{"compound": "Cl/a-InGaZnO4 (bare surface)", "system": "coverage 0.86 per nm²", "method": "r2SCAN+rVV10", "remark": "the gap nearly closes, so it's sensitive to the cell and method; one small patch, and a learned potential made the glass", "E_def(surface) [eV]": 1.27, "interaction energy (E_int) of the distorted fragments, adsorbate and surface [eV]": -3.31, "non-local van der Waals contribution to the adsorption energy [eV]": -0.12, "adsorption-induced change in zero-point energy [eV]": 0.03, "maximum adsorbate vibrational wavenumber (harmonic approximation) [cm^-1]": 297}